- Al2Cu2SeTe3 (C2): SevenNet-0 (machine-learned potential) wavenumber of the lowest-lying optical phonon at the Brillouin zone centre (negative if imaginary) 52.58 cm-1
- C6H10Cl4N4Pt (P-1), at p = 0.5 GPa: optB88-vdW electron band mass 2.37 m_e
- TaHfTeSSe2 (Pm), (001) plane strained biaxially by +2.4%: r2SCAN+rVV10 density of states within about 0.4 eV of the Fermi energy 0.472 states/eV per atom, strain energy 12.58 meV/atom, mean in-plane normal stress in the tension-positive convention 3.232 GPa
- C4H12CuN2O4 (P21/c), at p = 2 GPa: HSE06+D3 hole conductivity effective mass (directional harmonic mean) 4.082 m_e, maximum site-projected spin moment 0.691 μ_B